Simulation summary

At the TASK level, a P atom occupying an O lattice site in orthorhombic Cl1 K1 O2 (No. 63) (6.25% P substitution) shows a net spin moment of the cell of 1 μB and a largest spin moment on one atom of 0.366 μB. According to rSCAN, Bi substituting for Ge in a sheet of Ge2AlTaO6 (1 in 6) has a net spin moment of the cell of 1 μB and a largest spin moment on one atom of 0.282 μB. At the r2SCAN level, a Re atom occupying a Sr lattice site in scheelite-type SrMoO₄ (No. 88) (substituted fraction x = 1/4) shows a net spin moment of the cell of 1 μB and a largest spin moment on one atom of 1.288 μB. According to DD-r²SCANH, a Be atom occupying an Al lattice site (site 2 of 2) in monoclinic Al2 Ca1 O4 (No. 11) (substituted fraction x = 1/8) (remark: doubtful) has a net spin moment of the cell of 1 μB. According to r2SCAN, Hg substituting for Al in Al2BiSbO8 (Cmmm) (1 in 4) (remark: doubtful) has a net spin moment of the cell of 0.500 μB and a largest spin moment on one atom of 0.112 μB. According to mBEEF, a neutral Cs-site vacancy in tetragonal Br5 Cs2 F1 Re1 (No. 107) (supercell of 36 atoms) (remark: not the ground state) has a net spin moment of the cell of 11 μB and a largest spin moment on one atom of 2.306 μB. At the PBEsol level, a Pb atom occupying a Bi lattice site in monoclinic Bi1 I1 Mn1 Se2 (No. 12) (substituted fraction x = 1/6) (remark: not the ground state) shows a net spin moment of the cell of 29 μB and a largest spin moment on one atom of 4.297 μB. According to TASK, Cd substituting for Tl (site 1 of 2) in KNaTl2Br4 (P2/m) (1 in 8) has a net spin moment of the cell of 0.990 μB and a largest spin moment on one atom of 0.377 μB. According to r2SCAN, a neutral O-site vacancy (next to 2 Ni and 1 U) in orthorhombic Ni1 O4 U1 (No. 74) (supercell of 24 atoms) has a net spin moment of the cell of 9.999 μB and a largest spin moment on one atom of 1.662 μB. At the r2SCAN level, a neutral Ge vacancy in HfGeO4 (Cmmm) (24-atom cell) shows a net spin moment of the cell of 4 μB and a largest spin moment on one atom of 0.945 μB. At the PBEsol level, a neutral Al vacancy (site 4 of 4) in YSc3Al4N8 (Cm) (48-atom cell) (remark: doubtful) shows a net spin moment of the cell of 0.225 μB and a largest spin moment on one atom of 0.053 μB. At the PBEsol level, a Ru atom occupying a Ta lattice site (6-fold site) in orthorhombic H1 Li1 O7 Sr1 Ta2 (No. 40) (25% Ru substitution) (remark: doubtful: the moment doesn't fit the electron count, so bands are partly filled on this k-mesh) shows a net spin moment of the cell of 2.875 μB and a largest spin moment on one atom of 1.491 μB.